First-principles data

* 2H-AlN, Cl on the N site (Cl_N), net spin 0 μB at charge +2 and 1 μB at charge +1: r²SCAN (remark: from an extrapolated curve; such values missed their lab check) relaxation energy (charge +1, from the geometry of charge +2) 1.09 eV, Huang Rhys factor (charge +1, from the geometry of charge +2) 18
* corundum (Al₂O₃), Hf on the Al site next to Mg on the Al site (Hf_Al–Mg_Al), charge -1, spin 1/2, about C3 symmetry, nucleus: Al with 6 O at 1.82 to 2.00 Å, 2.9 Å from the atom with the most spin, mean of 3 alike: PBEsol on HSE06 geometries quadrupole coupling eQVzz/h of ²⁷Al 3.81 MHz, net spin on the atom (in its Voronoi cell) 0.005 electrons
* α-cristobalite SiO₂(101) surface with 4.9 single silanol groups per nm², C atom (in C2H8NOSi; bonded to 3 H and N; one of 2 alike) of the adsorbed product of the step O-SiH(NMe2)2* + H2O → O-SiH(NMe2)(OH)* + HNMe2 (earlier: SiH(NMe2)3 binds at O-H and loses NMe2 as HNMe2), coverage 0.61 per nm²: r²SCAN ΔSCF on r²SCAN+rVV10 geometries (remark: not checked against measurements; the product may have lower forms) core-level C 1s binding-energy shift (relative to C bonded to 3 H and N in gaseous SiH(NMe2)3) 0.16 eV
* Hg-doped GaAs (F-43m, 3.4×10²⁰ cm⁻³, 1.56% of Ga sites substituted), periodic array of neutral dopants, at the undoped r2SCAN lattice, no spin-orbit coupling: LAK on r²SCAN geometries (remark: not checked against measurements) Fermi level below the valence band edge (undoped host with as many holes in jellium) 0.141 eV
* cubic Al₃InAs₄ (space group P4̄3m), Pt on the In site (Pt_In), an ordered alloy: HSE06 (remark: spin-orbit coupling matters here, and is left out; less sure for a partly filled d or f shell; a charge may not be stable) transition level above valence band (-2/-3) 2.06 eV, transition level below conduction band (-2/-3) 0.09 eV
* (0001)-oriented wurtzite-phase ZnO, surface-hydroxylated to 5.6 bridging OH groups/nm², surface Zn atom (bonded to 4 O; 1.1 Å below the adsorbate-free surface's top heavy atom; one of 3 alike) beside reacted AlCl3 (split into AlCl2 (on O and Zn) and Cl (on Zn)), coverage 0.92 per nm²: r²SCAN+rVV10 (remark: the slab has an unscreened polarization field; other products may be lower) shortest bond length Zn-O 1.99 Å, longest bond length Zn-O 2.12 Å
* isolated Bi adatom on Mo(100): PBEsol (remark: the same calculation in r2SCAN+rVV10 missed its lab check on barriers) hopping diffusion barrier in the easiest direction 1.039 eV
* amorphous In-Ga-Zn-O (In:Ga:Zn = 10:1:1), In atom (bonded to 5 O; 3.81 Å from the defect) at an O vacancy holding one H (charge -1; as H on metal; the missing O was bonded to 2 In and 1 Ga; nearest metals In at 1.6 Å, In at 2.1 Å, Ga at 2.4 Å, Zn at 3.6 Å and In at 3.9 Å): r²SCAN (remark: such values missed their lab check, which had only other elements; a learned potential made the glass; it may ionize in a larger cell; metals trap two of the electrons, and in HSE06 such forms are almost never as stable as charge +1) quadrupole coupling C_Q of ¹¹⁵In 236 MHz, field-gradient asymmetry η 0.60
* hexagonal AlTi₂N (space group P6₃/mmc), MAX-phase structure, in tension along [2-1-10], other stresses relaxed: r²SCAN (remark: past the first instability in r2SCAN) lowest phonon frequency (over a small supercell's wavevectors without the translations, negative if imaginary, at 20% tensile strain) -2.07 THz, lowest phonon frequency (over a small supercell's wavevectors without the translations, negative if imaginary, at 22.5% tensile strain) -3.44 THz
* uncoated NiAl(110) substrate, ordered monolayer of the alkyne C20H38 (R-C≡CH → RCC* + ½ H2, R = octadecyl), 3.46 molecules per nm², 2 per cell: BEEF-vdW on rev-vdW-DF2 geometries (remark: this kind of calculation missed its lab check; such changes were mostly too negative) change in work function on coating -1.45 eV
* vapor-phase oxidative addition (OA) step Ir(CH₂CHCH₂)(CO)₃ + CH₄ → IrH(CH₂CHCH₂)(CH₃)(CO)₃: transition-state theory with Eckart tunneling on PBE0-D3(BJ)//ωB97X-D3(BJ) (remark: the same calculation in ωB97M-V missed its lab check on rates; may be far slower at low pressure) log10 of the rate constant in cm³ molecule⁻¹ s⁻¹ (100 °C, high-pressure limit) -35.1, log10 of the rate constant in cm³ molecule⁻¹ s⁻¹ (200 °C, high-pressure limit) -30.3, log10 of the rate constant in cm³ molecule⁻¹ s⁻¹ (300 °C, high-pressure limit) -27.1, log10 of the rate constant in cm³ molecule⁻¹ s⁻¹ (400 °C, high-pressure limit) -24.9
* Ru on Te's site in free-standing monolayer 2H-MoTe2: HSE06 (remark: a hybrid suits the metal reservoir poorly; a lower bound, as the guest's own compounds aren't counted; not checked against measurements) formation energy when neutral (Mo-rich, with Ru from hcp Ru) 2.96 eV, formation energy when neutral (Te-rich, with Ru from hcp Ru) 3.46 eV
* MoSi2 (space group I4/mmm), cleavage through a sheet of C on Si sites in the (001) plane, C11b structure, 2.44 C per nm² or 1 per 4 primitive cells of the plane, neutral cell, cut between atomic planes 1.33 Å apart, with Si outermost on both sides: PBEsol on rescaled r²SCAN geometries (remark: not checked against measurements) change in the rigid work of separation per C atom (from the pure crystal's) -1.80 eV, peak traction (in rigid separation, estimated at r2SCAN's peak opening) 32.3 GPa, relative change in the peak traction (from the pure crystal's, estimated at r2SCAN's peak opening) -10.0 %
* heavily Te-doped diamond (Fd-3m, doping concentration 1.4 × 10²¹ cm⁻³, 0.781% of C lattice sites), periodic array of neutral dopants, at the undoped r2SCAN lattice, second-lowest competing form, site symmetry -43m: r²SCAN (remark: not checked against measurements) energy relative to the preferred form with site symmetry 3m 0.38 eV, mean nearest-neighbor distance of Te 1.912 Å, displacement of Te from the lattice site 0.00 Å, magnetic moment per dopant 0.57 μB
* ZrHfO₄ (space group Pc), Al on the Hf site (Al_Hf), net spin 1 μB at charge 0 and 0 μB at charge -1: r²SCAN (remark: the same atoms are lower as another defect; from an extrapolated curve; such barriers missed their lab check, and real ones can be far lower) Marcus capture barrier (electron capture at charge 0) 1.94 eV
* ordinary Al–O bond in the vicinity of the interface of amorphous Al₂O₃ on amorphous Si₃N₄, 1.1 Å into the amorphous Al2O3 from interface 1, total charge 0, reaction: Al-O + H2 → Al-H + H-O: r²SCAN + harmonic transition-state theory (remark: one path at one site in one model; only H's modes are counted, with one too many at the saddle; no tunnelling; not checked against measurements) kinetic isotope effect on the forward rate, hydrogen over deuterium (at 125 °C) 0.9, kinetic isotope effect on the forward rate, hydrogen over deuterium (at 400 °C) 1.1, kinetic isotope effect on the reverse rate, hydrogen over deuterium (at 125 °C) 1.4, kinetic isotope effect on the reverse rate, hydrogen over deuterium (at 400 °C) 1.2
* CaF2 (space group Fm-3m), interstitial H, net spin 0 μB at charge +1 and 1 μB at charge 0: r²SCAN (remark: one charge is never the lowest (negative U)) mass-weighted displacement ΔQ between the charge states (+1/0) 4.51 amu^½ Å, largest displacement of an atom between the charge states (+1/0) 1.92 Å
* gaseous LaCl2(NHtBu), name: (tert-butylamido)dichlorolanthanum: B2GP-PLYP-D3(BJ)//ωB97X-D3(BJ) (remark: not checked against measurements) vertical ionization energy 8.59 eV, adiabatic ionization energy (the cation is rearranged) 7.80 eV, vertical electron affinity 0.87 eV, adiabatic electron affinity 0.98 eV, anion vertical detachment energy 1.07 eV
* gaseous ReO2, name: rhenium dioxide: binary-encounter-Bethe (BEB) theory on G0W0 levels//ωB97X-D3(BJ) (remark: not checked against measurements) peak total electron-impact ionization cross section 8.15 Å², electron energy at the peak of the ionization cross section 86 eV
* ZrSSe-on-HfSe₂ bilayer, with the ZrSSe layer ordered S-Zr-Se upward, going from AbC AbC to AbC BcA stacking by sliding, sites lettered from the bottom, anions in capitals, strained to a common lattice: r²SCAN+rVV10 (remark: not checked against measurements) lattice constant 3.741 Å, biaxial strain of the HfSe2 layer -0.20 %, biaxial strain of the ZrSSe (S-Zr-Se from the bottom) layer 0.21 %, magnitude of the electrostatic potential step across a lone ZrSSe layer on this lattice 0.076 V, change in the electrostatic potential step (vacuum above minus below) -39.7 mV, switchable 2D polarization (half the magnitude of the change in the vertical dipole per area) 0.176 pC/m
* cubic BAs (space group F4̄3m), Na on the B site (Na_B), charge -2, Na relaxed off the site, like an interstitial beside a vacancy, no free-carrier scattering, 1e20 defects/cm³: HSE06 (partly with r²SCAN force constants) + T-matrix and Boltzmann transport (remark: the same calculation in r2SCAN missed its lab check on dopants that give free carriers; from a small supercell, whose images affect the defect strongly; rough, as a distortion around the defect is nearly unstable) mean phonon-defect scattering rate from the mass change alone (1.5 THz) 0.0058 ns⁻¹, mean phonon-defect scattering rate from the mass change alone (2 THz) 0.019 ns⁻¹, mean phonon-defect scattering rate from the mass change alone (3 THz) 0.12 ns⁻¹, mean phonon-defect scattering rate from the mass change alone (4 THz) 0.59 ns⁻¹, mean phonon-defect scattering rate from the mass change alone (6 THz) 1.7 ns⁻¹, mean phonon-defect scattering rate from the mass change alone (8 THz) 0.42 ns⁻¹
* clean W(110) surface, C atom (bonded to 3 H and N; C-N 1.46 Å; one of 4 alike) of intact adsorbed Sn(NMe2)4, coverage 0.88 per nm²: RPBE ΔSCF on r²SCAN+rVV10 geometries (remark: its lab check passed, but had no case like this; at best metastable, as a reacted form is lower) core-level C 1s binding energy (from the Fermi level, calibrated to one measured line) 285.18 eV
* Si–Br bond cleavage by F⁻ in Si(SiH₃)₃–Br (a cluster model of halogen-etched silicon) in aqueous solution, no further explicit waters, etchant at 1 mol/L, direct path with no adduct: ωB97M-V/SMD//B3LYP-D4 (remark: this method missed its lab check; no saddle was found, so a constrained structure stands in for it; with so few waters the separated reactants lie too high, so the etchant seems too reactive) electronic energy of the transition state relative to the separated reactants (Si-F forms and Si-Br breaks) -6.3 kJ/mol
* distorted, bare (100) slab of cubic TaN, C atom (bonded to 2 H, O and C; one of 4 alike) of intact adsorbed Si(OEt)4, coverage 0.65 per nm²: PBEsol ΔSCF on r²SCAN+rVV10 geometries (remark: its lab check passed, but had no case like this; the thin slab distorts; the surface is metastable, as it has a lower form; the slab is probably too thin, so it may be 0.4 eV off; the hole is probably overscreened in this small cell) core-level C 1s binding energy (from the Fermi level, calibrated to one measured line) 287.24 eV
* second intermediate in the aqueous cleavage of the Si-N bond of Si(OSiH3)3-NHSiH3 (a cluster model of silicon oxynitride) by H2PO4⁻, 3 further explicit waters, etchant at 1 mol/L, associative path; at this point: adduct: B3LYP-D4/C-PCM Si-N distance (bond to the leaving group) 1.990 Å
* amorphous In-Ga-Zn-O (In:Ga:Zn = 2:1:2), O atom (bonded to 2 Ga and 2 Zn; to 1 In, 1 Ga and 2 Zn without the defect; 2.49 Å from the defect) at an O vacancy (charge 0; the missing O was bonded to 2 Ga and 1 Zn; nearest metals Ga at 1.3 Å, Zn at 1.9 Å, Ga at 2.7 Å, Zn at 2.8 Å and In at 3.4 Å): r²SCAN (remark: not checked against measurements; a learned potential made the glass; includes a lasting rearrangement of the glass; with the core hole its sign may differ) initial-state O 1s binding-energy shift (relative to its element's mean in the defect-free film) 0.57 eV, initial-state O 1s binding-energy shift (relative to the same atom without the defect) 0.36 eV
* amorphous Si2N2O with 1.7 NH2, 3.4 OH and 3.4 NH per nm², etch step (*NH)2(*O)Si(OH) + HF(g) + HF(g) → (*NH)2SiF(OH) + *OH + HF(g) (HF breaking the Si-O back bond, with a second HF as the proton's relay), at the Si that starts bonded to O at 1.62, O at 1.66, N at 1.70 and N at 1.73 Å, whose 1.66 Å bond breaks, 1.18 nm² cell: r²SCAN+rVV10 (remark: its edge-sharing tetrahedra may be unusually reactive; one patch of a glass that a learned potential made; one site of one small amorphous model; the surface is metastable, as it has a lower form) length of the new Si-F bond in the product 1.60 Å, length of the new O-H bond in the product 0.97 Å
* the aqueous conversion of [MoO2(C7H4O3)(OH)(H2O)]⁻ (distorted octahedral, singlet, ligand bound by 1 carboxyl O and 1 phenolic O) to [MoO3(C7H5O3)]⁻ (tetrahedral, singlet, ligand bound by 1 carboxyl O, protonated at phenolic O), balanced by liquid water; ligand, in any protonation state: salicylate: PBE0-D3(BJ)/SMD//B3LYP-D4 with no outer waters (remark: not checked against measurements) standard Gibbs energy change at 25 °C -13.5 kJ/mol
* SiCl₄* → SiCl₃* + Cl* on Si-terminated CoSi₂(111) with 9.0 Cl nm⁻² preadsorbed, 1.12 nm² cell: harmonic transition-state theory on optB88-vdW//rev-vdW-DF2 (remark: the same calculation in rev-vdW-DF2 missed its lab check on clean surfaces' barriers; the barrier may be too high, as the path starts above the reactants' lowest state; the saddle has no imaginary mode on a rigid slab; the surface itself rearranges; the layer rearranges into a higher form than its reference, and a lower one may exist; may include a further rebuilding of the surface; the saddle is mainly another motion than the bond's breaking; may be too fast, as any rise to the separated fragments isn't counted) log10 of the reaction probability per collision from the gas (300 °C, if the layer doesn't block it) -25.7
* GaN(11̄00) with an overlayer of SiO₂, Ga atom (bonded to 1 O at 1.87 Å and 3 N at 1.92 to 2.07 Å; 2.7 Å from the defect's centre; 1.6 Å into the GaN from the interface) at an N vacancy with added 2 H (charge +1; 0.3 Å into the amorphous SiO2 from the interface) in a stack: HSE06 ΔSCF (remark: atoms' shifts narrowly missed their lab check; one small model of the interface; atoms move off their sites; a lower structure may be missing) core-level Ga 2p binding-energy shift (relative to the same atom without the defect) 0.21 eV
* reaction Ir(hfac)(CO)2* + O* → Ir(CF3C(O)CC(CF3)O)(CO)2* + OH* on Ir(211) precovered with 5.5 O per nm², 1.82 nm² cell, hfac: hexafluoroacetylacetonate: r²SCAN+rVV10//rev-vdW-DF2 (remark: the same calculation in rev-vdW-DF2 missed its lab check on clean surfaces' barriers; the layer rearranges into a higher form than its reference, and a lower one may exist; the search may have missed a lower arrangement of the layer; the clean surface's cell may differ in width) energy of the transition state less that on the clean surface, both relative to the gas 2.36 eV
* trigonal W₂C (space group P3̄1m), Cr diffusing interstitially: PBEsol on r²SCAN geometries magnetic moment of Cr (at the transition state) 0 μB